DFT results

formula & space group & functional & density [g/cm³] & energy above competing phases [meV/atom] & cohesive energy [eV/atom] \\
\hline
rhombohedral InAlGe2Se2 & R3m, #160 & r2SCAN+rVV10 & 4.80 & 60 & 3.82 \\